Computed values

| compound | case | method | remark | log10 of the ratio of the uptake rate on Mo(110) to that on SiO$_2$ at 150 °C | log10 of the ratio of the uptake rate on Mo(110) to that on SiO$_2$ at 250 °C |
|---|---|---|---|---|---|
| clean (110) surface of molybdenum in comparison with amorphous SiO$_2$ bearing 4.1 OH per square nanometer | initial uptake of tricarbonyl(cycloheptatriene)molybdenum after the inhibitor (dimethylamino)trimethylsilane (100 Pa; a full layer wherever it stays), precursor pressure of 10 Pa | transition-state theory on rev-vdW-DF2//r²SCAN+rVV10 (no better than guessing on published processes) | this method missed its lab check on sticking probabilities; first steps on ideal surfaces, not a film's selectivity; one patch of a glass that a learned potential made; the slab has a lower form; this approach missed its lab check on selectivity; uptake on Mo(110) is rough; uptake on SiO2 is rough | 18.3 | 14.3 |